Mn₁₂Fe₁₇ (space group I-43m) | DFT (r2SCAN) | mean Bader effective charge QB of Mn: 0.04 e | mean Bader effective charge QB of Fe: -0.03 e
TiMoAs2 (space group P-3m1) | DFT (r2SCAN) | Re εr at 633 nm wavelength: -1.5 | ε″(633 nm): 21
C₇H₉NO₆S (space group P-1) | r2SCAN+rVV10 | computed smallest direct gap: 3.63 eV
RuZnSi₄ (space group I4/mcm) | hybrid DFT (HSE06) | computed band gap: 0.00 eV
Li₈La₇Ge₁₀ (space group Cmmm) | DFT (r2SCAN) | Re εr at 633 nm wavelength: 11 | ε″(633 nm): 16
Ta₂Nb₂C₃ (space group C2/m) | DFT (r2SCAN) | absorption cross section per particle volume (C_abs/V) for a small sphere immersed in water, 400 to 700 nm: 12 μm²/μm³ | absorption cross section per particle volume (C_abs/V) for a small sphere immersed in water, 700 to 1350 nm: 4.7 μm²/μm³
Ta₂O₅ (space group P2/m) | DFT (r2SCAN) | dNN(Ta–O): 1.87 Å
Ho₂GeI₂ (space group R-3m) | r2SCAN+rVV10 (remark: 4f levels left out) | computed band gap: 0.32 eV
ZnBeI₄ (space group I222) | r2SCAN shifted to the HSE06 gap + spin-orbit coupling | RI (long-wavelength limit): 2.01 | ion-clamped dielectric constant: 4.02 | refractive index at 589 nm: 2.07 | optical anisotropy Δn in the long-wavelength limit: 0.089 | Δn at 589 nm: 0.100 | Abbe number: 23
K₂Cu₃P₄O₁₂F₄ (space group P2₁/c) | DFT (r2SCAN) | electron effective mass me* along the b direction: 2.6 m₀
Rb₃Sc₃HfSe₈ (space group R-3m) | r2SCAN+rVV10 | convex hull distance ΔE_hull: 2 meV/atom | energy of cohesion: 4.72 eV atom⁻¹ | D_calc: 4.69 g/cc | ΔEf with SOC: -1.820 eV atom⁻¹
SrLaReN₄ (space group P2₁/m) | DFT (r2SCAN) | average Bader volume per Sr atom: 18.7 Å³ | average Bader volume per La atom: 19.5 Å³ | average Bader volume per Re atom: 12.3 Å³ | average Bader volume per N atom: 18.1 Å³